First-principles data

According to ωB97M-V/SMD//B3LYP-D4 with no outer waters, the aqueous conversion of [Ni(NH3)3(OH)(H2O)2]⁺ (octahedral, triplet) to [Ni(NH3)3(OH)(H2O)]⁺ (square pyramidal, triplet) (liquid water as the balancing species) (remark: not checked against measurements) has a change in standard Gibbs free energy at 25 °C of 0.3 kJ mol⁻¹.
At the LC-ωPBE-D3(BJ)/SMD//B3LYP-D4 with no outer waters level, the aqueous conversion of [Cu(CN)(H2O)3] (roughly tetrahedral, singlet, ligand bound by 1 C) to [Cu(CN)(H2O)] (linear, singlet, ligand bound by 1 C) (balanced by liquid water; ligand, in any protonation state: cyanide) (remark: not checked against measurements) shows a change in standard Gibbs free energy at 25 °C of -12.9 kJ mol⁻¹.
At the PBE0-D3(BJ)/SMD//B3LYP-D4 with no outer waters level, the aqueous conversion of [Cu(CH4N2O)(H2O)2]⁺ (distorted T-shaped, singlet, ligand bound by 1 carbonyl O) to [Cu(CH4N2O)(H2O)3]⁺ (tetrahedral, singlet, ligand bound by 1 amide N) (balanced by liquid water; ligand, in any protonation state: urea) (remark: not checked against measurements) shows a change in standard Gibbs free energy at 25 °C of 17.7 kJ mol⁻¹.
At the LC-ωPBE-D3(BJ)/SMD//B3LYP-D4 with no outer waters level, the aqueous conversion of [Ba(HO2)(OH)(H2O)6] (distorted dodecahedral, singlet, ligand bound by 1 O, protonated at O) to [Ba(HO2)(OH)(H2O)3] (trigonal prismatic, singlet, ligand bound by 1 O and 1 OH, protonated at coordinated O) (balanced by liquid water; ligand, in any protonation state: peroxide) (remark: not checked against measurements) shows a change in standard Gibbs free energy at 25 °C of -7.6 kJ mol⁻¹.
According to ωB97M-V/SMD//B3LYP-D4 with no outer waters, the aqueous conversion of [CeCl(OH)(H2O)6]⁺ (dodecahedral, doublet) to [CeCl(OH)(H2O)4]⁺ (octahedral, doublet) (liquid water as the balancing species) (remark: not checked against measurements) has a change in standard Gibbs free energy at 25 °C of 9.6 kJ mol⁻¹.
According to r2SCAN-D4/SMD//B3LYP-D4 with no outer waters, the aqueous conversion of [Ru(C6H4O2)2(H2O)2]⁻ (octahedral, doublet, ligand bound by 4 phenolic O) to [Ru(C6H4O2)(C6H5O2)(OH)(H2O)2]⁻ (octahedral, doublet, ligand bound by 3 phenolic O, protonated at phenolic O) (balanced by liquid water; ligand, in any protonation state: catecholate) (remark: not checked against measurements) has a change in standard Gibbs free energy at 25 °C of 28.5 kJ mol⁻¹.
According to r2SCAN-D4/SMD//B3LYP-D4 with no outer waters, the aqueous conversion of [Sn(OH)(H2O)3]⁺ (distorted seesaw, singlet) to [Sn(OH)(H2O)4]⁺ (square pyramidal, singlet) (liquid water as the balancing species) (remark: not checked against measurements) has a change in standard Gibbs free energy at 25 °C of 9.1 kJ mol⁻¹.
At the r2SCAN-D4/SMD//B3LYP-D4 with no outer waters level, the aqueous conversion of [Cu(C3H2O4)(OH)(H2O)2]⁻ (square pyramidal, doublet, ligand bound by 2 carboxyl O) to [Cu(C3H2O4)(OH)(H2O)]⁻ (square planar, doublet, ligand bound by 2 carboxyl O) (balanced by liquid water; ligand, in any protonation state: malonate) (remark: not checked against measurements) shows a change in standard Gibbs free energy at 25 °C of -1.8 kJ mol⁻¹.
According to ωB97M-V/SMD//B3LYP-D4 with no outer waters, the aqueous conversion of [Cu(C2H5O7P2)(OH)(H2O)2]²⁻ (square pyramidal, doublet, ligand bound by 2 phosphoryl O, protonated at alcohol O and phosphoryl O) to [Cu(C2H5O7P2)(OH)(H2O)]²⁻ (seesaw, doublet, ligand bound by 2 phosphoryl O, protonated at alcohol O and phosphoryl O) (balanced by liquid water; ligand, in any protonation state: 1-hydroxyethane-1,1-diphosphonate) (remark: not checked against measurements) has a change in standard Gibbs free energy at 25 °C of 6.3 kJ mol⁻¹.
According to ωB97M-V/SMD//B3LYP-D4 with no outer waters, the aqueous conversion of [Zn(C6H6O7)(H2O)3] (octahedral, singlet, ligand bound by 1 alcohol OH and 2 carboxyl O, protonated at carboxyl O and coordinated alcohol O) to [Zn(C6H6O7)(H2O)4] (octahedral, singlet, ligand bound by 1 alcohol OH and 1 carboxyl O, protonated at carboxyl O and coordinated alcohol O) (balanced by liquid water; ligand, in any protonation state: citrate) (remark: not checked against measurements) has a change in standard Gibbs free energy at 25 °C of 10.4 kJ mol⁻¹.
According to LC-ωPBE-D3(BJ)/SMD//B3LYP-D4 with no outer waters, the aqueous conversion of [WO(HO2)(H2O2)(O2)(OH)] (roughly pentagonal bipyramidal, singlet, ligand bound by 3 O and 2 OH, protonated at O and coordinated O ×2) to [WO(HO2)2(O2)(H2O)] (pentagonal bipyramidal, singlet, ligand bound by 4 O and 1 OH, protonated at O and coordinated O) (balanced by liquid water; ligand, in any protonation state: peroxide) (remark: not checked against measurements) has a change in standard Gibbs free energy at 25 °C of 3.9 kJ mol⁻¹.
According to ωB97M-V/SMD//B3LYP-D4 with no outer waters, the aqueous conversion of [Cu(CN)2(H2O)2]⁻ (roughly seesaw, singlet, ligand bound by 2 C) to [Cu(CN)2(H2O)]⁻ (T-shaped, singlet, ligand bound by 2 C) (balanced by liquid water; ligand, in any protonation state: cyanide) (remark: not checked against measurements) has a change in standard Gibbs free energy at 25 °C of -12.3 kJ mol⁻¹.